formula, space group, theory, mean atomic volume [Å3/atom]
Mo₅W₃, C2, r²SCAN+SOC, 15.7